We ran RPBE at r²SCAN's lattice on an oxygen–phosphorus defect pair (O_i–P_Si) in quartz (SiO2) in P3_221 (charge +1, C1 symmetry) and found that its mean distance from P to 4 O neighbours (for the defect's P) is 1.555 Å and its bond length O-O (at the defect) is 1.484 Å.